| Compound | Space group | Case | Method | Root-mean-square displacement of the atoms from their lattice sites [Å] | Largest principal strain against the perfect crystal at equal volume (in any cell, uncertain by up to 2 points) [%] |
|---|---|---|---|---|---|
| cubic Al3Sc | Pm-3m, no. 221 | randomly distributed Sb_Al substitutional defects, Al-site fraction 16%, overall site fraction 12.0/100 | DFT (PBEsol) | 0.11 | 1.3 |
| cubic CoSi2 | Fm-3m, no. 225 | randomly distributed Cu_Co substitutional defects, Co-site fraction 36%, overall site fraction 12.1/100 | DFT (PBEsol) | 0.06 | 0.4 |